Computed values

- RhPtZn4Ge2 [P-6m2]: DFT (r2SCAN) interband imaginary permittivity ε″ at 3 eV 13, interband imaginary permittivity ε″ at 5 eV 11
- Pd6Pt2Sb [Immm]: DFT (r2SCAN) interband imaginary permittivity ε″ at 3 eV 12, interband imaginary permittivity ε″ at 5 eV 6.0
- CrAl5 [R-3c]: DFT (r2SCAN) interband imaginary permittivity ε″ at 3 eV 31, interband imaginary permittivity ε″ at 5 eV 8.3
- Hf3Si [I4/mmm]: DFT (r2SCAN) interband imaginary permittivity ε″ at 3 eV 18, interband imaginary permittivity ε″ at 5 eV 9.7
- Ti2CoGa2 [I41/amd]: DFT (r2SCAN) interband imaginary permittivity ε″ at 0.5 eV 31, interband imaginary permittivity ε″ at 0.75 eV 16, interband imaginary permittivity ε″ at 1 eV 17, interband imaginary permittivity ε″ at 1.25 eV 28, interband imaginary permittivity ε″ at 1.5 eV 30, interband imaginary permittivity ε″ at 2 eV 25
- Y3PdIn3Ge2 [P-62m]: DFT (r2SCAN) interband imaginary permittivity ε″ at 0.5 eV 30, interband imaginary permittivity ε″ at 0.75 eV 16, interband imaginary permittivity ε″ at 1 eV 21, interband imaginary permittivity ε″ at 1.25 eV 26, interband imaginary permittivity ε″ at 1.5 eV 27, interband imaginary permittivity ε″ at 2 eV 21
- Y2ScPt2 [P4/mbm]: DFT (r2SCAN) interband imaginary permittivity ε″ at 0.5 eV 78, interband imaginary permittivity ε″ at 0.75 eV 57, interband imaginary permittivity ε″ at 1 eV 42, interband imaginary permittivity ε″ at 1.25 eV 34, interband imaginary permittivity ε″ at 1.5 eV 26, interband imaginary permittivity ε″ at 2 eV 17
- La6Ag2Au [P-3m1]: DFT (r2SCAN) interband imaginary permittivity ε″ at 0.5 eV 106, interband imaginary permittivity ε″ at 0.75 eV 49, interband imaginary permittivity ε″ at 1 eV 36, interband imaginary permittivity ε″ at 1.25 eV 28, interband imaginary permittivity ε″ at 1.5 eV 29, interband imaginary permittivity ε″ at 2 eV 18
- RhPt3 [I4/mmm]: DFT (r2SCAN) interband imaginary permittivity ε″ at 0.5 eV 190, interband imaginary permittivity ε″ at 0.75 eV 81, interband imaginary permittivity ε″ at 1 eV 56, interband imaginary permittivity ε″ at 1.25 eV 42, interband imaginary permittivity ε″ at 1.5 eV 35, interband imaginary permittivity ε″ at 2 eV 25
- cubic NiP2: DFT (r2SCAN) interband imaginary permittivity ε″ at 3 eV 36, interband imaginary permittivity ε″ at 5 eV 11
- Zr2TiN [Immm]: DFT (r2SCAN) interband imaginary permittivity ε″ at 3 eV 14, interband imaginary permittivity ε″ at 5 eV 7.7
- TaMoTe4 [Pmn21]: r²SCAN+rVV10 interband imaginary permittivity ε″ at 0.5 eV 19, interband imaginary permittivity ε″ at 0.75 eV 19, interband imaginary permittivity ε″ at 1 eV 20, interband imaginary permittivity ε″ at 1.25 eV 14, interband imaginary permittivity ε″ at 1.5 eV 11, interband imaginary permittivity ε″ at 2 eV 11